First-principles data

| crystal | symmetry | case | functional | remark | result |
|---|---|---|---|---|---|
| gaseous NbCl2 | - | name: niobium dichloride | ωB97M-V//ωB97X-D3(BJ) | a ground state's spin is unsure | anion relaxation energy (E$_{relaxed}$ − E$_{neutral}$ geometry) -0.07 eV |
| cubic rocksalt (B1) GaN with magnesium and hafnium substituting 8.33% and 8.33% of the cations, respectively | - | fully relaxed, single Ga$_{40}$Mg$_{4}$Hf$_{4}$N$_{48}$ SQS | DFT-LDA | not checked against measurements | unit-cell edge length a 4.228 Å |
| amorphous Al$_{2}$O$_{3}$ with 7.2 OH per 100 Å² of surface | - | reaction O-[C4H12NSi]* + Mo(NtBu)2(NMe2)2 → O-Mo(NtBu)2(NMe2)* + [C4H12NSi]NMe2 (Mo(NtBu)2(NMe2)2 = bis(tert-butylimido)bis(dimethylamido)molybdenum) at a full inhibitor layer of bis(dimethylamino)dimethylsilane (bound by SiMe2(NMe2)2 + H* → SiC4H12N* + C2H7N; 1.8 per nm²), less one molecule per cell,, 1.11 nm² supercell | ωB97M-V//r2SCAN+rVV10 | not checked against measurements; an unconfirmed saddle; crowded by its periodic images; one patch of a glass that a learned potential made; other bonds change too; the slab has a lower form | surface reaction barrier starting from the adsorbed state 1.47 eV |
| zinc-blende AlAs | F-43m | Sb on Al's site, charge +2 | HSE06 hybrid DFT | from a small supercell, whose images affect the defect strongly | distance between Sb and its 4 nearest As neighbours 2.60 Å; Sb–As bond-stretching stiffness for each of the 4 As atoms closest to Sb 6.6 eV/Å² |
| amorphous InGaZnO4 (cooled at 270 K/ps) | - | Ga atom (with a share of the trapped electrons; neighbours O at 1.85, 1.92 and 1.96 Å; nearest metal In at 2.76 Å; 1.69 Å from the defect) at an O vacancy (charge 0; the missing O was bonded to 1 In, 1 Ga and 2 Zn; nearest metals Ga at 1.7 Å, In at 1.8 Å, Zn at 2.5 Å, Zn at 2.6 Å and Ga at 3.4 Å) | r2SCAN meta-GGA | not checked against measurements; a learned potential made the glass; with the core hole its sign may differ | Ga 1s binding energy shift without final-state effects, relative to the Ga average in the defect-free film 0.16 eV; initial-state Ga 1s core-level shift (CLS) from the same atom's binding energy in the pristine structure -0.01 eV |
| bare Cu(111) | - | reaction Ru(tmm)(CO)3 → Ru(tmm)(CO)2* + CO* (Ru(tmm)(CO)3 = tricarbonyl(trimethylenemethane)ruthenium) at a full inhibitor layer of CF3COOH (bound by CF3COOH → C2O2F3* + ½ H2; 6.1 per nm²), 1.48 nm² cell, gas at 10 Pa | transition-state theory on rev-vdW-DF2//r2SCAN+rVV10 | not checked against measurements; a surface atom is drawn up, over an unknown barrier; an unconfirmed saddle; with estimated vibrations | log10 k$_{fwd}$ (k$_{fwd}$ in s⁻¹, adsorbed reactant) at 250 °C -6.1 |
| bare TiN(100) | - | reaction phenol → OPh* + H* (by O-H scission, with the H going to the surface's N), 1.16 nm² cell | r2SCAN+rVV10 | - | H–N separation at the saddle point for the bond that forms 1.35 Å; O–H separation at the saddle point for the bond that breaks 1.19 Å; lower bound on the imaginary frequency of the transition state 1046 1/cm; zero-point energy difference between the transition state and the separated reactants -0.12 eV |
| alpha-quartz silica | P3$_{2}$21, No. 154 | defect pair of H in an interstitial position and Mg on the Si site, spin-polarized, total moment 0 μB at charge state +1 and 1 μB at charge state 0, not the lowest-energy structure but a metastable one at charge state +1 | DD-r2SCAN | it has rearranged away from the named sites; a lower electronic state was found; one vibration describes it poorly; from an extrapolated curve; such barriers missed their lab check, and real ones can be far lower | classical electron capture barrier at charge +1 from the configuration coordinate diagram 0.35 eV |
| the reaction CHCCHC* → 2 CHC* on Ru(0001) | - | - | harmonic transition-state theory on r2SCAN+rVV10//rev-vdW-DF2 | the same calculation in rev-vdW-DF2 missed its lab check on barriers | log10(k$_{f}$/s⁻¹) at 200 °C 1.0; log10(k$_{f}$/s⁻¹) at 300 °C 3.2; log10(k$_{f}$/s⁻¹) at 400 °C 4.8; log10 of the backward rate constant in site⁻¹ s⁻¹ at 300 °C and unit coverages 1.1 |
| amorphous In-Ga-Zn-O (In:Ga:Zn = 4:1:1) | - | O atom (bonded to 2 In and 1 Ga; 2.70 Å from the defect) at interstitial H (charge -1; as H on metal; nearest metals In at 1.8 Å, In at 2.0 Å, In at 2.4 Å, In at 3.2 Å and In at 3.6 Å) | r2SCAN meta-GGA | not checked against measurements; a learned potential made the glass; the structure isn't a minimum in HSE06; usually not the lowest form at this charge; includes a lasting rearrangement of the glass; without the cell's charged background, about 0.2 eV higher per unit of positive charge; with the core hole its sign may differ | O 1s binding energy shift without final-state effects, relative to the O average in the defect-free film 0.08 eV; initial-state O 1s core-level shift (CLS) from the same atom's binding energy in the pristine structure -0.07 eV |
| Ga-Nb co-doped Pbcn HfO$_{2}$ (12.5 cat.% Ga, 12.5 cat.% Nb) | - | fully relaxed, single Hf$_{24}$Ga$_{4}$Nb$_{4}$O$_{64}$ SQS | r2SCAN+rVV10 | - | V per cation 35.27 Å3 |
| NH$_{3}$ on bare Ge(111)-(2×2) featuring adatoms and rest atoms | - | associative (non-dissociative) adsorption at 0.60 nm⁻² | ωB97M-V//r2SCAN+rVV10 | the same calculation in r2SCAN+rVV10 missed its lab check; a bond of the surface opens | adsorption energy E$_{ads}$ (negative = exothermic) -0.80 eV |
| CuAl2 | I4/mcm | slip by 1/2[1-11] on (011), between atomic planes 1.19 Å apart | LDA on r2SCAN geometries | not checked against measurements | unstable stacking energy, atoms relaxed only perpendicular to the fault plane 988 mJ/m² |
| the coincidence interface of Mo(110) with β-Si3N4(0001) | - | matched at 15:2 surface cells, rotated by 19.5°, Si3N4 strained by 3.6% and 1.5% | DFT (PBEsol) | not checked against measurements; an idealized interface; the partner is strained, as a thick film wouldn't be; a lower structure may exist | cleavage work within the molybdenum, leaving the interfacial molybdenum layer attached 6.08 J m⁻² |
| hexagonal gallium nitride | P6$_{3}$mc, No. 186 | I$_{1}$ stacking fault on (0001), ε$_{⊥}$ = +3% (tension positive), energies as enthalpies at the resulting constant normal stress, period 51 Å | TASK on r2SCAN geometries | not checked against measurements | theoretical BGN 0.022 eV; valence-band offset relative to the perfect crystal (positive when the edge is higher) 0.010 eV; conduction band minimum relative to that of the pristine bulk -0.012 eV |
| unimolecular gas-phase decomposition of ReO$_{2}$(NH$_{2}$) to ReO$_{2}$ + NH$_{2}$ | - | - | PBE0-D3(BJ)//ωB97X-D3(BJ) | not checked against measurements | energy required to break the bond at T = 0 K 4.56 eV |
| reaction Ti(cyclo[CCHCHCHCHCH])* → Ti* + cyclo[CCHCHCHCHCH]* on Si-terminated C54-TiSi2(111) | - | - | harmonic transition-state theory on rev-vdW-DF2 | this method missed its lab check on barriers; only an estimate, as no saddle converged | log10(k$_{f}$/s⁻¹) at 200 °C 1.9; log10(k$_{f}$/s⁻¹) at 300 °C 4.0; log10(k$_{f}$/s⁻¹) at 400 °C 5.4; log10 of the backward rate constant in site⁻¹ s⁻¹ at 300 °C and unit coverages 11.8 |
| diamond cubic silicon | - | defect pair of Na in an interstitial position and substitutional Al, charge state 0 | r2SCAN meta-GGA | such values missed their lab check; one k-point can split like atoms by about 0.3 eV; the frozen core may make Si's shifts 10 to 20% too large | initial-state Si 2p core-level binding-energy shift relative to the perfect crystal, averaged over 3 atoms 2.3 Å from the defect center -0.40 eV; initial-state Si 2p core-level binding-energy shift relative to the perfect crystal, averaged over 3 atoms 3.2 Å from the defect center 0.21 eV; initial-state Si 2p BE shift vs. pristine bulk (one atom, 3.6 Å from defect center) -0.56 eV; initial-state Si 2p core-level binding-energy shift relative to the perfect crystal, averaged over 3 atoms 3.7 Å from the defect center 0.18 eV; initial-state Si 2p BE shift vs. pristine bulk (one atom, 4.0 Å from defect center) -0.07 eV; initial-state Si 2p core-level binding-energy shift relative to the perfect crystal, averaged over 3 atoms 4.8 Å from the defect center -0.08 eV |
| unsupported 5-cation-layer Hf$_{0.5}$Zr$_{0.5}$O$_{2}$ (111) slab cleaved from the monoclinic P21/c phase | - | Hf and Zr ordered on alternate planes, 1 peroxide-forming O added to each side of the 49 Å² slab cell | r2SCAN+rVV10 | not checked against measurements | surface energy (mean of both faces, relative to the crystal and free O2 at 0 K) 1.71 J m⁻²; energy with respect to the bulk monoclinic (P21/c) phase and isolated O$_{2}$ at 0 K 523.1 meV per cation; energy change on O$_{2}$ uptake by the bare film to form peroxide, per oxygen atom added (negative if favored) 0.206 eV; magnitude of the vacuum-level offset between the two faces 0.08 eV; ΔIP vs. bare film (bulk VBM reference, mean of both surfaces) 0.24 eV |
| interstitial Ni inside the layer in free-standing monolayer 2H-MoTe2 | - | - | r2SCAN+rVV10 | not checked against measurements | formation energy of the neutral defect relative to bulk fcc Ni 0.88 eV |
| the gas-phase ion-pair formation e⁻ + SeOCl2 → SeOCl⁺ + Cl⁻ + e⁻ | - | - | ωB97M-V//ωB97X-D3(BJ) | not checked against measurements | minimum energy thermochemically required for the reaction at 0 K 8.13 eV |
| gas-phase dissociative ionization e⁻ + SnMe2Et → SnMeEt⁺ + CH3 + 2 e⁻ | - | - | B2GP-PLYP-D3(BJ)//ωB97X-D3(BJ) | not checked against measurements | minimum energy thermochemically required for the reaction at 0 K 9.08 eV |
| AlN (wurtzite), Sc content 16.7% of cation sites | - | (0001) film, in-plane biaxial strain 0%, a single quasi-random Al$_{40}$Sc$_{8}$N$_{48}$ configuration, best (lowest) unconstrained path found for reversing P in 48 f.u. | DFT-LDA | not checked against measurements | activation barrier for ferroelectric switching 77.9 meV per formula unit |
| 2H-tungsten disulfide | - | O in an interstitial position | HSE06 hybrid DFT | a further charge may be stable; a lower state may be missing; this method missed its lab check | stable dopant charge state q (the only one) 0.00 e |
| step in which adsorbed CH$_{2}$CHCCHCHCHC and adsorbed O react to give adsorbed CHCHCCHCHCHC and adsorbed OH on Rh(111) | - | - | optB88-vdW//rev-vdW-DF2 | not checked against measurements | reaction energy for separately adsorbed reactants and products 0.22 eV |
| Sn at the coincidence interface of Cu(111) with Ti(0001) | - | one solute atom per 0.66 nm², matched at 4:3 surface cells, rotated by 30°, Ti strained by -0.6% and -0.6% | DFT (PBEsol) | not checked against measurements; an idealized interface, with no sites tried inside the Ti | energy change on moving the solute from a substitutional site in bulk Cu to the most stable segregation site -0.27 eV |
| gaseous ZnEt(SiMe3) | - | name: ethyl(trimethylsilyl)zinc | ωB97M-V//ωB97X-D3(BJ) | the ion is at best metastable | zinc 4s content of the orbital containing the added electron in the relaxed negative ion 25 %; silicon 3p content of the orbital containing the added electron in the relaxed negative ion 11 %; carbon 2p content of the orbital containing the added electron in the relaxed negative ion 7 %; silicon 3s content of the orbital containing the added electron in the relaxed negative ion 5 %; carbon 2s content of the orbital containing the added electron in the relaxed negative ion 4 %; proportion of the added electron's orbital lying outside the occupied shells of the free atoms at the optimized anion geometry 46 % |
| Ti-substituted HfO$_{2}$ with the tetragonal P42/nmc structure and an Ti cation fraction of 12.5% | - | fully relaxed, single Hf$_{28}$Ti$_{4}$O$_{64}$ SQS | HSE06 hybrid DFT | the same calculation in r2SCAN+rVV10 missed its lab check; the tetragonal cell is distorted, and is tetragonal only on average; the cell is held, and may deform if free; linear only in small fields | mean static relative permittivity at constant strain 40.9; ε$_{min}$^S (static, smallest principal value) 19.8; intermediate principal value of the clamped static dielectric tensor 40.8; largest eigenvalue of the static dielectric tensor at fixed strain 62.0 |
| CH3 adsorbed on Si-terminated tetragonal MoSi2(112) | - | - | r2SCAN+rVV10//rev-vdW-DF2 | the same calculation in rev-vdW-DF2 missed its lab check on binding energies | ΔG of adsorption at 200 °C and a pressure of 10 Pa, harmonic adsorbate model -1.56 eV; ΔG of adsorption at 300 °C and a pressure of 10 Pa, harmonic adsorbate model -1.32 eV; ΔG of adsorption at 400 °C and a pressure of 10 Pa, harmonic adsorbate model -1.09 eV |
| bare molybdenum(110) | - | reaction Mo(C6H6)2 → C12H11Mo* + H* (by C-H scission) at a full inhibitor layer of (dimethylamino)trimethylsilane (bound by SiMe3(NMe2) → SiC5H14N* + ½ H2; 2.0 per nm²), less one molecule per cell,, 1.54 nm² supercell | r2SCAN+rVV10 | not checked against measurements | surface reaction barrier starting from the adsorbed state 0.11 eV |
| Mo(HN(CH3)2)(N(CH3)2)3N adsorbed on Mo/N-terminated β-Mo2N(001) | - | - | rev-vdW-DF2 | this method missed its lab check; some starts fell apart, so it may be short-lived | formation energy (reference phases: Mo(s), CH$_{4}$(g), NH$_{3}$(g), H$_{2}$(g)) 4.52 eV |
| orthorhombic platinum silicide | Pnma, No. 62 | free-standing [001] NW (diameter 0.76 nm), longitudinal transport at 300 K, one 18-atom Pt$_{9}$Si$_{9}$ unit per period | PBEsol on rescaled r2SCAN geometries | not checked against measurements; partly reconstructed from the ideal cut; gapped, so only thermal carriers conduct and the value is very unsure | G$_{ball}$ 0.773 G₀; Sharvin conductance per unit cross section G$_{Sh}$/A 0.132 ×10¹⁵ S/m²; bulk-normalized ballistic conductance per area 0.333; σ/σ$_{bulk}$ (same constant τ) 0.182 |